Calculated properties

Crystal & System & Method & Remark & Result \\
\hline
amorphous InGaZnO$_4$ & O atom (neighbours Zn at 1.96 Å (which has 5 O), In at 2.04 Å (5 O), In at 2.13 Å (6 O)), defect-free, quenched sample 1, rearranged to a lower form, 1 eV broadening, energy scale calibrated to ZnO's measured peak & r2SCAN with half a core hole & not checked against measurements; a learned potential made the glass & peak cross-section of the O K-edge absorption (1st of 2 peaks) 1.07 Mb; peak cross-section of the O K-edge absorption (2nd of 2 peaks) 0.90 Mb \\
α-cristobalite SiO$_2$(101) surface with 4.9 single silanol groups per nm² & band of the Hf-Cl stretch of Cl bonded to Hf (the lower in wavenumber of 2 such; one mode per cell) at the reacting site after the step O-HfCl3* + N2H4 → O-HfCl2(NHNH2)* + HCl (earlier: HfCl4 binds at O-H and loses Cl as HCl), 1.6 nm² cell & DFT (PBEsol) & not checked against measurements; the product may have lower forms; less sure, as it couples to atoms that were held & infrared intensity (per cell, field normal to the surface) 5.0 km/mol \\